First-principles data

Crystal & Space group & Case & Functional & Result \\
\hline
ordered Ge$_{0.8}$Si$_{0.2}$C & Cm, no. 8 & - & MACE-MPA-0 (machine-learned potential) & lowest zone-center optical phonon frequency (negative if imaginary) 102.5 cm-1 \\
HfAlGe & Cmcm, no. 63 & under biaxial strain of +1.5% in the (001) plane & SOGGA & theoretical electronic band gap 0.00 eV \\